DFT results

- (010) MgSnAsP surface (Cc, no. 9), SnAsP-terminated, with Mg beneath, from the bulk band edges: DFT-HSE06 electron affinity 3.95 eV
- (110) AgAlTeSe surface (Cc, no. 9), Te-terminated, with Al beneath, from the bulk band edges: r2SCAN+rVV10 electron affinity 4.02 eV
- CaTiSiO5 (C2/c), (100) surface, ending in O over O and CaTiSiO, from the bulk band edges: DFT-r2SCAN electron affinity 3.91 eV
- (001) Zn2TeSe surface (I-42d, no. 122), terminated by a half layer of Zn, with TeSe beneath, from the bulk band edges: r2SCAN+rVV10 electron affinity 3.58 eV
- (100) HgCd3Se4 surface (P-43m, no. 215), terminated by Cd (out of HgCd), with 2 Se beneath, from the bulk band edges: DFT-HSE06 electron affinity 4.75 eV
- (100) Bi6Cr2O15 surface (Ccc2, no. 37), terminated by a half layer of O, with O and O beneath, from the bulk band edges: DFT-HSE06 electron affinity 3.99 eV
- (100) alpha-zinc metaphosphate surface, terminated by 2 O, with P and O beneath, from the bulk band edges: DFT-HSE06 electron affinity 4.91 eV
- (001) Ca4N2S surface (Cmcm, no. 63), terminated by a half layer of CaS, with Ca beneath, from the bulk band edges: DFT-HSE06 electron affinity 0.99 eV